Simulation summary

r2SCAN+rVV10 gives the ligand transfer Cl* + HBr → Br* + HCl, which hands Br to a top Hf atom (originally bonded to 4 O and 3 Cl) on HfO$_2$($\bar{1}$11) (monoclinic, chlorinated surface, 9.2 Cl/nm²) (1.31 nm² supercell) (remark: includes the strain of a crowded layer) a transition-state Bader charge of the reacting Cl atom of -0.50 e, a transition-state Bader charge of the reacting H atom of 0.37 e and a transition-state Bader charge of the reacting Br atom of -0.52 e. r2SCAN+rVV10 gives the etch step *TaOCl2 + *Cl → TaOCl3(g) (the Ta is an adatom, and takes Cl from the terrace) on Ta(110) with 4.9×10¹⁴ cm⁻² Cl adsorbed on the terrace (1.23 nm² supercell) a transition-state Bader charge of the reacting Cl atom of -0.69 e.